Simulation summary

compound & space group & case & method & remark & result \\
\hline
the reaction O3* → O2* + O* on Ir(111) precovered with 7.8 CO per nm² & - & 1.03 nm² cell & harmonic transition-state theory on optB88-vdW//rev-vdW-DF2 & the same calculation in rev-vdW-DF2 missed its lab check on clean surfaces' barriers; the layer rearranges into a higher form than its reference, and a lower one may exist; an adsorbed state may be short-lived; it may split as it lands; no saddle, as the path falls straight to the products & log10(k$_{f}$/s⁻¹) at 200 °C 13.0; log10(k$_{f}$/s⁻¹) at 300 °C 13.1; log10(k$_{f}$/s⁻¹) at 400 °C 13.1 \\
layered hexagonal phase of GaN with an iron cation fraction of 8.33%, constrained to stay flat & - & stress-free, one quasi-random Ga44Fe4N48 cell & r2SCAN+rVV10 & not checked against measurements & cell length a 3.311 Å; lattice constant c 4.674 Å \\
H-passivated diamond(111) surface, with every outermost C atom capped by one H & - & ordered monolayer of the alkyne C12H5F17 (C-H* + R-C≡CH → C-CH=CHR*, R = 1H,1H,2H,2H-perfluorodecyl) & rev-vdW-DF2 & this kind of calculation missed its lab check & SAM packing density with the lowest energy per adsorbate (2.61 vs 3.04 vs 3.65) 3.04 molecules/nm² \\
polar orthorhombic Hf$_{0.5}$Zr$_{0.5}$O$_{2}$ (space group Pca2_1) with 12.5% of the cations replaced by La and 6.25% of the anions replaced by F & - & stress-free, one quasi-random Hf14Zr14La4O60F4 cell & hybrid DFT (HSE06) & - & average clamped static dielectric constant 24.2; static dielectric constant along the long a axis at fixed strain 20.4; strain-clamped static dielectric constant ε$_{bb}$ 25.0; static dielectric constant parallel to the polarization axis c at constant strain 27.1 \\
SiO$_{2}$(101) (α-cristobalite, 4.9 single silanols/nm²) & - & band of the Si-O stretch of OH bonded to Si (mixed with the motion of the slab's own bonds; bend of OH bonded to Si; 2 modes per cell) at the reacting site before the step O-SiMe3* + MgCp2 → O-Mg(C5H5)* + Si(C5H5)Me3 (earlier: SiMe3(NMe2) binds at O-H and loses NMe2 as HNMe2), 1.6 nm² cell & rev-vdW-DF2 & such values missed their lab check in r2SCAN+rVV10 & intensity-weighted mean harmonic frequency 948 cm⁻¹ \\
clean Ge(001)-(2×1) & - & neutral Bi atom on Ge's site, 1.28 nm² cell & HSE06-D3(BJ)//r2SCAN+rVV10 & r2SCAN+rVV10 missed its lab check; includes a rearrangement of the surface & E$_{seg}$, 9th → 1st (outermost) layer (negative if favorable) -1.42 eV \\
(110) surface of iron with one adatom & - & reaction Fe* + 2 HCl(g) + 2 pyridine(g) → FeCl2(py)2(g) + H2(g) (py = pyridine) at the added Fe atom (originally bonded to 4 Fe), 1.44 nm² cell & RPBE//r2SCAN+rVV10 & not checked against measurements & ΔE$_{overall}$ per atom removed -1.88 eV \\
β-silicon nitride & #176 & Pd$_{Si}$ defect, charge -3, spin 1/2, about C1 symmetry, nucleus: N with 2 Si at 1.65 Å and 1 Pd at 2.13 Å, 2.13 Å from the atom with the most spin & r2SCAN on HSE06 geometries & in a test radical the isotropic part was over 25% off the all-electron value & isotropic part of the nitrogen-14 hyperfine tensor 53.4 MHz; nitrogen-14 anisotropic hyperfine parameter (A∥ − a)/2 7.95 MHz \\